Calculated properties

Sr2ThSn2As4 (P-3m1) was studied in r2SCAN+rVV10, where its mean atomic volume equals 28.3 Å³/atom.